Task: estimate the ωB97M-V//ωB97X-D3(BJ) result for gaseous MoCp(OMe)2 (name: (cyclopentadienyl)dimethoxomolybdenum) (remark: spin-contaminated).
Answer: C 2p share of the orbital emptied by vertical ionization 9 %

Task: estimate the ωB97M-V//ωB97X-D3(BJ) result for gaseous Mg(tBu)2 (name: bis(tert-butyl)magnesium).
Answer: C 2p share of the orbital emptied by vertical ionization 70 %, H 1s share of the orbital emptied by vertical ionization 20 %, C 2s share of the orbital emptied by vertical ionization 6 %, share of the orbital emptied by vertical ionization that lies outside the free atoms' occupied shells 5 % and root-mean-square radius of the orbital emptied by vertical ionization 2.6 Å